DFT results

- WNiRh2 intermetallic (Pmmn, no. 59): DFT-r2SCAN electronic density of states at the Fermi level N(EF) 0.68 per eV per atom
- BaY4Au5 (P4/mmm): DFT-r2SCAN theoretical band gap 0.0 eV
- copper manganese aluminum telluride Cu2MnAlTe4 (I-42m, no. 121): r2SCAN+rVV10 ħω_p 2.53 eV, vF,rms 4.29 ×10⁵ m/s, product of resistivity and mean free path 36.6 ×10⁻¹⁶ Ω m², minimum plasma frequency 2.46 eV, maximum plasma frequency 2.56 eV, ρ × λ (best axis) 35.5 ×10⁻¹⁶ Ω m²
- PdZn4 intermetallic (Cmmm, no. 65): DFT-r2SCAN imaginary dielectric function ε2 (interband only) at 3 eV 14, imaginary dielectric function ε2 (interband only) at 5 eV 5.1
- CdCoP2O7 (P1): r2SCAN+U shifted to the HSE06 gap long-wavelength limit of the optical refractive index n∞ 1.72, high-frequency dielectric constant ε∞ 2.97, index of refraction at 589 nm 1.74, birefringence in the long-wavelength limit 0.029, optical birefringence at 589 nm 0.031, Abbe number 61
- SrLaAu intermetallic (Cmcm, no. 63): DFT-r2SCAN mean Bader atomic volume of strontium 21.6 Å³, mean Bader atomic volume of lanthanum 35.0 Å³, mean Bader atomic volume of gold 39.2 Å³
- Cr3MgO13P3 (P21/m, no. 11): r2SCAN+U mass density 3.49 g/cm3
- cesium sodium copper chloride Cs3NaCu2Cl6 (P-3m1, no. 164): r2SCAN with spin–orbit coupling r²SCAN bandgap including SOC 2.38 eV